A 2D sheet of Sn2Si2S2Te3Se3 was studied in PET-OMat-S (machine-learned potential), where its energy of mixing from SnSiSSe3 and SnSiSTe3 as such sheets equals 8.958 meV/atom. A neutral Se vacancy (V_Se) (site 1 of 3) in trigonal ordered WS0.5Se1.5 in P3m1, #156 (24-atom cell, from the pure elements) was studied in LAK (remark: doubtful: it includes the strain energy of another functional's geometry), where its formation energy equals 2.26 eV. Within PBEsol, Ga at the Si position (Ga_Si) in B20 cobalt monosilicide in P213, #198 (1 in 16) (remark: doubtful) is found to have a net spin moment of the cell of 0.288 μB and a largest spin moment on one atom of 0.022 μB. Within vdW-DF-cx, the (0001) facet of ω-zirconium in P6/mmm, #191 (14.5 Å film) is found to have a density of states within about 0.2 eV of the Fermi level of 1.056 states/eV per atom. A slab cut parallel to the (10-10) plane of boron nitride (about 9 Å thick, with Al for the outermost B) was studied in PBEsol, where its calculated band gap equals 0.00 eV. Ge at the Sb position (Ge_Sb) (next to 4 Al) in tetragonal gallium aluminum antimonide (GaAl2Sb3) in I-4m2, #119 (1 in 15) was studied in SevenNet-0+D3(BJ) (machine-learned potential), where its substitution energy equals 0.29 eV. Within PBEsol, cubic potassium magnesium zinc fluoride (K2MgZnF6) in Fm-3m, #225 is found to have a transverse speed of sound in a polycrystal of 3.355 km/s and an elastic Debye temperature of 472.7 K. Within PBE, the (111) facet of alpha-elemental tin (11.3 Å film, hydrogen-capped) is found to have an electron affinity of 4.19 eV. Within PBEsol, triclinic B3C6PN2 in P1, #1 is found to have a density of 3.428 g/cm³, a mean distance to the nearest neighbour of 1.586 Å, a lattice constant a of 3.741 Å, a lattice constant b of 4.590 Å, a lattice constant c of 5.322 Å and a mean distance from N to its 4 nearest neighbours of 1.588 Å. Within LDA, the (100) facet of tetragonal aluminium orthovanadate in I-4m2, #119 (5.5 Å film) is found to have an ionization energy of 7.69 eV. The (110) facet of Pt2Mo-type VNi2 in Immm, #71 (4.1 Å film) was studied in MEAM (force field), where its surface energy equals 2.00 J/m². Br substituting for Se in Mn2SSe in C2/m (under +3.6% of biaxial strain in the (11-20) plane ({110} on the underlying cubic axes), 1 in 9) was studied in PBEsol (remark: not the ground state), where its density of states within about 0.4 eV of the Fermi level equals 0.589 states/eV per atom, its spin polarisation near the Fermi level equals -15.44 %, its net spin moment of the cell equals 78.55 μB and its largest spin moment on one atom equals 3.903 μB.